Computed values

r²SCAN+D3(BJ)-ATM run on GeMg₂O₄ (Fddd), (001) surface, 8.1 Å film finished: surface energy σ = 1.33 J m-2
hybrid DFT (HSE06) run on Co₂Sc₂Zn (Immm), (100) surface, 11.8 Å film (remark: doubtful: it includes the strain energy of another functional's geometry) finished: surface energy σ = 1.75 J m-2
r²SCAN+rVV10 run on Sc2CoSiGe (C2/m), (010) surface, 3.9 Å film finished: surface energy σ = 2.15 J m-2
r²SCAN+rVV10 run on CaNiRhSi₂ (I4̄m2), (100) surface, 5.9 Å film finished: surface energy σ = 1.76 J m-2
DFT-PBEsol run on Cl₃HgTl (Pnma), (010) surface, 8.6 Å film finished: surface energy σ = 0.13 J m-2
hybrid DFT (HSE06) run on Ca5AuZn4 (P4/mmm), (110) surface, 7.6 Å film (remark: doubtful: it includes the strain energy of another functional's geometry) finished: surface energy σ = 0.69 J m-2
DFT-PBEsol run on CoIrNb (P6₃/mmc), (101̄0) surface, 10.9 Å film finished: surface energy σ = 2.68 J m-2
r²SCAN+SOC run on AuPd₃Sn₆ (R3̄m), (112̄0) surface, 4.4 Å film (remark: doubtful: it includes the strain energy of another functional's geometry) finished: surface energy σ = 0.71 J m-2
DFT (r2SCAN) run on NiPt₃W (C2/c), (001) surface, 8.8 Å film finished: surface energy σ = 2.14 J m-2
hybrid DFT (HSE06) run on GeNSc₂ (P6₃/mmc), (112̄0) surface, 8.0 Å film (remark: doubtful: it includes the strain energy of another functional's geometry) finished: surface energy σ = 1.62 J m-2
BLYP run on ordered Zr₀.₅Ti₀.₅As (R3m), (112̄0) surface, 5.5 Å film (remark: doubtful: it includes the strain energy of another functional's geometry) finished: surface energy σ = 1.01 J m-2
PET-MAD-S 1.6 (machine-learned potential) run on La₅PSe₄ (I4/mmm), (100) surface, 8.5 Å film finished: surface energy σ = 1.11 J m-2
hybrid DFT (HSE06) run on Al₈Mo₃ (C2/m), (100) surface, 9.0 Å film (remark: doubtful: it includes the strain energy of another functional's geometry) finished: surface energy σ = 2.54 J m-2
DFT-PBEsol run on In2TeSe (R-3m), (11-20) surface, 4.2 Å film finished: surface energy σ = 0.32 J m-2
DFT-PBEsol run on AuSn5P4 (I4/mmm), (100) surface, 7.8 Å film finished: surface energy σ = 0.60 J m-2
DFT-PBEsol run on Al₂OTi₆ (P3̄m1), (0001) surface, 9.3 Å film finished: surface energy σ = 2.39 J m-2